{"formula": "M-phase (P21/c) ZrO₂ (-111) film with 6 layers of metal ions and vacuum on both sides", "case": "beryllium doping in the second cation plane, 1 Be in place of Zr plus 1 O vacancy per 44 Å², bare surfaces", "xc": "r2SCAN+rVV10", "remark": "not checked against measurements; includes a lasting rearrangement of the host; includes a move of the O vacancy to the surface", "effective coordination number averaged over Be sites": 3.0, "avg. bond length (Be) [Å]": 1.577, "average Bader effective charge of Be [e]": 1.74, "shortest Be–V_O distance [Å]": 4.80, "avg. bond-vector change (far from dopants) [Å]": 0.04}